DFT results

[r²SCAN] Ti3V3Ir2 in R32: principal component of the electric field gradient at the titanium site = 4.29 ×10²¹ V/m², asymmetry parameter η of the Ti EFG tensor = 0.05, magnitude of CQ(Ti) = 25.7 MHz, highest NQR transition frequency for Ti = 5.50 MHz, principal component of the electric field gradient at the vanadium site = 3.12 ×10²¹ V/m², asymmetry parameter η of the V EFG tensor = 0.03
[r2SCAN+rVV10] MgGeTe2 in No. 166: principal component of the electric field gradient at the magnesium site = -0.04 ×10²¹ V/m², asymmetry parameter η of the Mg EFG tensor = 0.00, magnitude of CQ(Mg) = 0.193 MHz, highest NQR transition frequency for Mg = 0.058 MHz, principal component of the electric field gradient at the germanium site = 0.94 ×10²¹ V/m², asymmetry parameter η of the Ge EFG tensor = 0.00
[r²SCAN] intermetallic Y2HfCo2 in No. 71: principal component of the electric field gradient at the yttrium site = 4.93 ×10²¹ V/m², asymmetry parameter η of the Y EFG tensor = 0.54, principal component of the electric field gradient at the hafnium site = 19.2 ×10²¹ V/m², asymmetry parameter η of the Hf EFG tensor = 0.24, magnitude of CQ(Hf) = 1565 MHz, highest NQR transition frequency for Hf = 333 MHz
[r²SCAN] intermetallic Sc2Pt2CuZn in No. 72: principal component of the electric field gradient at the scandium site = 1.28 ×10²¹ V/m², asymmetry parameter η of the Sc EFG tensor = 0.02, magnitude of CQ(Sc) = 6.81 MHz, highest NQR transition frequency for Sc = 1.46 MHz, principal component of the electric field gradient at the copper site = 1.32 ×10²¹ V/m², asymmetry parameter η of the Cu EFG tensor = 0.74
[r2SCAN+U] FrVOF3 in No. 55: principal component of the electric field gradient at the oxygen site = -2.36 ×10²¹ V/m², asymmetry parameter η of the O EFG tensor = 0.52, magnitude of CQ(O) = 1.46 MHz, highest NQR transition frequency for O = 0.418 MHz
[r²SCAN] intermetallic SrIr5Zn7 in No. 44: principal component of the electric field gradient at the strontium site = 3.14 ×10²¹ V/m², asymmetry parameter η of the Sr EFG tensor = 0.24, magnitude of CQ(Sr) = 23.2 MHz, highest NQR transition frequency for Sr = 3.84 MHz
[r²SCAN] intermetallic Ca3YNi8 in No. 160: principal component of the electric field gradient at the yttrium site = 0.20 ×10²¹ V/m², asymmetry parameter η of the Y EFG tensor = 0.00
[r²SCAN] K2Pt(NO2)4Br2 in No. 14: principal component of the electric field gradient at the potassium site = -0.76 ×10²¹ V/m², asymmetry parameter η of the K EFG tensor = 0.67, magnitude of CQ(K) = 1.11 MHz, highest NQR transition frequency for K = 0.593 MHz, principal component of the electric field gradient at the bromine site = 59.8 ×10²¹ V/m², asymmetry parameter η of the Br EFG tensor = 0.03
[r²SCAN] ScFeC in Cmmm: principal component of the electric field gradient at the scandium site = 6.19 ×10²¹ V/m², asymmetry parameter η of the Sc EFG tensor = 0.52, magnitude of CQ(Sc) = 32.9 MHz, highest NQR transition frequency for Sc = 6.86 MHz, principal component of the electric field gradient at the iron site = 4.71 ×10²¹ V/m², asymmetry parameter η of the Fe EFG tensor = 0.74
[r²SCAN] intermetallic CaAgZnSn2 in No. 119: principal component of the electric field gradient at the calcium site = 0.74 ×10²¹ V/m², asymmetry parameter η of the Ca EFG tensor = 0.00, magnitude of CQ(Ca) = 0.729 MHz, highest NQR transition frequency for Ca = 0.156 MHz, principal component of the electric field gradient at the silver site = -3.75 ×10²¹ V/m², asymmetry parameter η of the Ag EFG tensor = 0.00
[r2SCAN+U] sodium copper americium fluoride NaCu2AmF8 in No. 97: principal component of the electric field gradient at the sodium site = 0.173 ×10²¹ V/m², asymmetry parameter η of the Na EFG tensor = 0.00, magnitude of CQ(Na) = 0.436 MHz, highest NQR transition frequency for Na = 0.218 MHz, principal component of the electric field gradient at the copper site = -16.1 ×10²¹ V/m², asymmetry parameter η of the Cu EFG tensor = 0.06
[r²SCAN] KAgSeO4 in No. 159: principal component of the electric field gradient at the potassium site = -2.02 ×10²¹ V/m², asymmetry parameter η of the K EFG tensor = 0.00, magnitude of CQ(K) = 2.95 MHz, highest NQR transition frequency for K = 1.47 MHz, principal component of the electric field gradient at the silver site = 9.13 ×10²¹ V/m², asymmetry parameter η of the Ag EFG tensor = 0.00
[r²SCAN] intermetallic LaRhZn in No. 189: principal component of the electric field gradient at the lanthanum site = 6.92 ×10²¹ V/m², asymmetry parameter η of the La EFG tensor = 0.22, magnitude of CQ(La) = 34.5 MHz, highest NQR transition frequency for La = 7.36 MHz, principal component of the electric field gradient at the zinc site = 2.93 ×10²¹ V/m², asymmetry parameter η of the Zn EFG tensor = 0.05
[r²SCAN] intermetallic BaSr2LaPt in No. 123: principal component of the electric field gradient at the barium site = 1.23 ×10²¹ V/m², asymmetry parameter η of the Ba EFG tensor = 0.00, magnitude of CQ(Ba) = 7.02 MHz, highest NQR transition frequency for Ba = 3.51 MHz, principal component of the electric field gradient at the strontium site = -10.1 ×10²¹ V/m², asymmetry parameter η of the Sr EFG tensor = 0.13
[r²SCAN] intermetallic La4RuSn2 in No. 12: principal component of the electric field gradient at the ruthenium site = 12.6 ×10²¹ V/m², asymmetry parameter η of the Ru EFG tensor = 0.84, magnitude of CQ(Ru) = 140 MHz, highest NQR transition frequency for Ru = 38.0 MHz, principal component of the electric field gradient at the tin site = 20.6 ×10²¹ V/m², asymmetry parameter η of the Sn EFG tensor = 0.06
[r2SCAN+rVV10] Os3H2C8O8S2 in No. 15: principal component of the electric field gradient at the hydrogen site = 0.75 ×10²¹ V/m², asymmetry parameter η of the H EFG tensor = 0.77, magnitude of CQ(H) = 0.052 MHz, highest NQR transition frequency for H = 0.049 MHz, principal component of the electric field gradient at the sulfur site = -5.47 ×10²¹ V/m², asymmetry parameter η of the S EFG tensor = 0.63
[r²SCAN] intermetallic SrCa3Zn8 in No. 156: principal component of the electric field gradient at the strontium site = 2.19 ×10²¹ V/m², asymmetry parameter η of the Sr EFG tensor = 0.00, magnitude of CQ(Sr) = 16.2 MHz, highest NQR transition frequency for Sr = 2.70 MHz
[r²SCAN] cesium lead zirconium oxide Cs2PbZrO4 in No. 59: principal component of the electric field gradient at the zirconium site = -6.03 ×10²¹ V/m², asymmetry parameter η of the Zr EFG tensor = 0.10, magnitude of CQ(Zr) = 25.7 MHz, highest NQR transition frequency for Zr = 7.69 MHz
[r²SCAN] intermetallic CaLaNi2 in No. 38: principal component of the electric field gradient at the calcium site = -0.64 ×10²¹ V/m², asymmetry parameter η of the Ca EFG tensor = 0.71, magnitude of CQ(Ca) = 0.635 MHz, highest NQR transition frequency for Ca = 0.129 MHz, principal component of the electric field gradient at the lanthanum site = -4.14 ×10²¹ V/m², asymmetry parameter η of the La EFG tensor = 0.44
[r²SCAN] Hf5CuPb3 in P63/mcm: principal component of the electric field gradient at the copper site = 1.59 ×10²¹ V/m², asymmetry parameter η of the Cu EFG tensor = 0.00, magnitude of CQ(Cu) = 8.47 MHz, highest NQR transition frequency for Cu = 4.23 MHz, principal component of the electric field gradient at the lead site = 16.1 ×10²¹ V/m², asymmetry parameter η of the Pb EFG tensor = 0.82
[r²SCAN] intermetallic Ba6RhPt2 in No. 58: principal component of the electric field gradient at the rhodium site = 2.04 ×10²¹ V/m², asymmetry parameter η of the Rh EFG tensor = 0.05
[r²SCAN] lanthanum palladium silicide La4PdSi3 in No. 25: principal component of the electric field gradient at the palladium site = 14.3 ×10²¹ V/m², asymmetry parameter η of the Pd EFG tensor = 0.10, magnitude of CQ(Pd) = 228 MHz, highest NQR transition frequency for Pd = 68.1 MHz
[r²SCAN] Ti2Pd2Cu3 in C2/m: principal component of the electric field gradient at the titanium site = 1.42 ×10²¹ V/m², asymmetry parameter η of the Ti EFG tensor = 0.20, magnitude of CQ(Ti) = 8.50 MHz, highest NQR transition frequency for Ti = 1.81 MHz, principal component of the electric field gradient at the palladium site = -3.43 ×10²¹ V/m², asymmetry parameter η of the Pd EFG tensor = 0.93
[r²SCAN] manganese cobalt germanide Mn2Co3Ge in No. 65: principal component of the electric field gradient at the germanium site = 2.20 ×10²¹ V/m², asymmetry parameter η of the Ge EFG tensor = 0.37, magnitude of CQ(Ge) = 10.4 MHz, highest NQR transition frequency for Ge = 1.71 MHz